Calculated properties

SG4 run on tetragonal Nb₄Si₄Bi₃Sb (space group I4mm, tetragonal) (remark: doubtful: it includes the strain energy of another functional's geometry) finished: mixing enthalpy with respect to P4/nmm NbSiSb and P4/nmm NbSiBi = 6.409 meV per atom
HSE06 run on Nb2Si2BiSb (space group P4mm) (remark: doubtful: it includes the strain energy of another functional's geometry) finished: mixing enthalpy with respect to P4/nmm NbSiSb and P4/nmm NbSiBi = 9.014 meV per atom